Calculated properties

Cl2Co, 2D sheet by PBE => valence band maximum below the vacuum level 6.17 eV
(110)-oriented Se2Sn surface (space group I-42d), 10.2 Å film by PBE+D3 => valence band maximum below the vacuum level 5.88 eV
(11-20)-oriented ordered Mg0.5Zn0.5Te surface (space group R3m), 4.4 Å film by PW91 => valence band maximum below the vacuum level 5.68 eV
(10-11)-oriented 2H-Ge surface, 14.0 Å film, hydrogen-capped by LDA => valence band maximum below the vacuum level 3.96 eV
(11-20)-oriented AlBN2 surface (space group P3m1), 7.1 Å film by HSEsol => valence band maximum below the vacuum level 5.82 eV
(11-20)-oriented AsGaInSb surface (space group R3m), 8.8 Å film by PBEsol => valence band maximum below the vacuum level 4.72 eV
(010)-oriented Al2B3P5 surface (space group Cm), 5.1 Å film by HSE06@PBE => valence band maximum below the vacuum level 5.46 eV
(111)-oriented antifluorite Li2S surface, 6.6 Å film by PBE => valence band maximum below the vacuum level 4.72 eV
(11-20)-oriented Cd2MgSeTe2 surface (space group P3m1), 9.1 Å film by PBE => valence band maximum below the vacuum level 5.54 eV
AlCl3 (space group C2/m), 2D sheet, 3 layers by PBE+D3(BJ) => valence band maximum below the vacuum level 7.78 eV
(010)-oriented AuGaO3 surface (space group Cc), 6.3 Å film by PBE+D3(BJ) => valence band maximum below the vacuum level 6.55 eV
Rb2S3 (space group Cmc21), (100) surface, 3.8 Å film by HSE06@PBE => valence band maximum below the vacuum level 5.15 eV